ThCr2Si2-type YIr2Si2 was studied in DFT-r2SCAN (remark: not checked against measurements), where its electron-phonon coupling constant λ equals 0.347, its a-axis transport EPC constant equals 0.373, its λtr along the c axis equals 0.339 and its logarithmically averaged phonon energy ħω_log equals 20.7 meV.
ε-NiIn was studied in DFT-r2SCAN (remark: not checked against measurements), where its electron-phonon coupling constant λ equals 0.182, its a-axis transport EPC constant equals 0.201, its λtr along the c axis equals 0.192 and its logarithmically averaged phonon energy ħω_log equals 15.3 meV.
YRh2Si2 (space group I4/mmm) was studied in RPBE (remark: not checked against measurements), where its electron-phonon coupling constant λ equals 0.323, its a-axis transport EPC constant equals 0.349, its λtr along the c axis equals 0.331 and its logarithmically averaged phonon energy ħω_log equals 22.3 meV.
Within DFT-r2SCAN, PdBi (space group P63/mmc) (remark: not checked against measurements) is found to have an electron-phonon coupling constant λ of 0.463, an a-axis transport EPC constant of 0.463, a λtr along the c axis of 0.497 and a logarithmically averaged phonon energy ħω_log of 7.81 meV.
LaPt (space group Cmcm) was studied in DFT-PBEsol (remark: not checked against measurements), where its electron-phonon coupling constant λ equals 0.403, its a-axis transport EPC constant equals 0.389, its transport e-ph coupling strength in the b direction, λtr,b equals 0.387, its λtr along the c axis equals 0.374 and its logarithmically averaged phonon energy ħω_log equals 8.53 meV.
Within DFT-r2SCAN, epsilon-Cu3Sn (space group Pmmn) (with the a axis shorter than b) (remark: not checked against measurements) is found to have an electron-phonon coupling constant λ of 0.283, an a-axis transport EPC constant of 0.282, a transport e-ph coupling strength in the b direction, λtr,b of 0.306, a λtr along the c axis of 0.322 and a logarithmically averaged phonon energy ħω_log of 12.4 meV.
TaPd2 (space group Immm) was studied in DFT-PBEsol (remark: not checked against measurements), where its electron-phonon coupling constant λ equals 0.419, its a-axis transport EPC constant equals 0.513, its transport e-ph coupling strength in the b direction, λtr,b equals 0.369, its λtr along the c axis equals 0.374 and its logarithmically averaged phonon energy ħω_log equals 12.9 meV.
Within DFT-PBEsol, niobium tin carbide MAX phase (remark: not checked against measurements) is found to have an electron-phonon coupling constant λ of 0.404, an a-axis transport EPC constant of 0.428, a λtr along the c axis of 0.452 and a logarithmically averaged phonon energy ħω_log of 23.5 meV.
Within DFT-r2SCAN, CrB-type HfAl (remark: not checked against measurements) is found to have an electron-phonon coupling constant λ of 0.439, an a-axis transport EPC constant of 0.576, a transport e-ph coupling strength in the b direction, λtr,b of 0.465, a λtr along the c axis of 0.458 and a logarithmically averaged phonon energy ħω_log of 13.4 meV.
Within DFT-PBEsol, hexagonal Ni3Sn (remark: not checked against measurements) is found to have an electron-phonon coupling constant λ of 0.148, an a-axis transport EPC constant of 0.156, a λtr along the c axis of 0.155 and a logarithmically averaged phonon energy ħω_log of 18.1 meV.
Li2AgIn (space group F-43m) was studied in DFT-PBEsol (remark: not checked against measurements), where its electron-phonon coupling constant λ equals 0.382, its λtr equals 0.374 and its logarithmically averaged phonon energy ħω_log equals 12.1 meV.
Within DFT-r2SCAN, beta1-Cu3Al (remark: not checked against measurements; the phonons aren't converged; the lattice has imaginary phonons at 295 K in one or more functionals) is found to have an electron-phonon coupling constant λ of 0.294, a λtr of 0.331 and a logarithmically averaged phonon energy ħω_log of 12.6 meV.
Li2AgAl (space group F-43m) was studied in DFT-PBEsol (remark: not checked against measurements), where its electron-phonon coupling constant λ equals 0.345, its λtr equals 0.349 and its logarithmically averaged phonon energy ħω_log equals 19.6 meV.
Within r2SCAN + SOC, Li2IrIn (space group F-43m) (remark: not checked against measurements) is found to have an electron-phonon coupling constant λ of 0.281, a λtr of 0.279 and a logarithmically averaged phonon energy ħω_log of 11.6 meV.
MgCu4In (space group F-43m) was studied in DFT-r2SCAN (remark: not checked against measurements), where its electron-phonon coupling constant λ equals 0.370, its λtr equals 0.368 and its logarithmically averaged phonon energy ħω_log equals 13.6 meV.
Within r2SCAN + SOC, Re2C (space group P63/mmc) (remark: not checked against measurements) is found to have an electron-phonon coupling constant λ of 0.257, an a-axis transport EPC constant of 0.291, a λtr along the c axis of 0.289 and a logarithmically averaged phonon energy ħω_log of 30.9 meV.